Calculations on Ba1 Sn2 Zn2 (P4/nmm) (relaxed using the r2SCAN functional) with HSE06 + Boltzmann transport with a constant mean free path (remark: the same calculation in r2SCAN missed its lab check; may not be converged; so anisotropic that a polycrystal's value can lie far from the mean) yield a Hall carrier density at 295 K from the absolute value of the average Hall coefficient of 0.634 ×10²² cm⁻³ and a Hall mobility at 295 K divided by the mean free path in nm of 4.00 cm² V⁻¹ s⁻¹.

Calculations on orthorhombic WP2 (r2SCAN-relaxed structure, a < c < b) with r2SCAN+SOC + Boltzmann transport with a constant mean free path (remark: the same calculation in r2SCAN missed its lab check; so anisotropic that a polycrystal's value can lie far from the mean) yield a Hall carrier density at 295 K from the absolute value of the average Hall coefficient of 0.971 ×10²² cm⁻³ and a Hall mobility at 295 K divided by the mean free path in nm of 1.54 cm² V⁻¹ s⁻¹.

Calculations on δ-AuSn (P63/mmc) (r2SCAN structure) with HSE06 + Boltzmann transport with a constant mean free path (remark: the same calculation in r2SCAN missed its lab check) yield a Hall carrier density at 295 K from the absolute value of the average Hall coefficient of 4.24 ×10²² cm⁻³ and a Hall mobility at 295 K divided by the mean free path in nm of 1.34 cm² V⁻¹ s⁻¹.

Calculations on FeB-type YNi (relaxed using the r2SCAN functional, b the shortest axis and a the longest) with HSE06 + Boltzmann transport with a constant mean free path (remark: the same calculation in r2SCAN missed its lab check; so anisotropic that a polycrystal's value can lie far from the mean) yield a Hall carrier density at 295 K from the absolute value of the average Hall coefficient of 40.7 ×10²² cm⁻³ and a Hall mobility at 295 K divided by the mean free path in nm of 0.102 cm² V⁻¹ s⁻¹.

Calculations on theta-Ni2Si (P63/mmc) (relaxed using the r2SCAN functional) with LAK + Boltzmann transport with a constant mean free path (remark: the same calculation in r2SCAN missed its lab check; the lattice has imaginary phonons at 295 K in one or more functionals) yield a Hall carrier density at 295 K from the absolute value of the average Hall coefficient of 8.31 ×10²² cm⁻³ and a Hall mobility at 295 K divided by the mean free path in nm of 0.913 cm² V⁻¹ s⁻¹.

Calculations on tetragonal BaNi2P4 (relaxed using the r2SCAN functional) with HSE06 + Boltzmann transport with a constant mean free path (remark: the same calculation in r2SCAN missed its lab check) yield a Hall carrier density at 295 K from the absolute value of the average Hall coefficient of 0.776 ×10²² cm⁻³ and a Hall mobility at 295 K divided by the mean free path in nm of 3.68 cm² V⁻¹ s⁻¹.

With HSE06 + Boltzmann transport with a constant mean free path, we obtain for Hf1 Ni1 Si1 (Pnma) (r2SCAN-relaxed structure, b < a < c) (remark: the same calculation in r2SCAN missed its lab check; its Fermi surface is small, so slight doping could change this greatly) a Hall carrier density at 295 K from the absolute value of the average Hall coefficient of 0.131 ×10²² cm⁻³ and a Hall mobility at 295 K divided by the mean free path in nm of 3.14 cm² V⁻¹ s⁻¹.

Calculations on LaCu2Ge2 (I4/mmm) (r2SCAN structure) with r2SCAN+SOC + Boltzmann transport with a constant mean free path (remark: the same calculation in r2SCAN missed its lab check) yield a Hall carrier density at 295 K from the absolute value of the average Hall coefficient of 1.77 ×10²² cm⁻³ and a Hall mobility at 295 K divided by the mean free path in nm of 2.26 cm² V⁻¹ s⁻¹.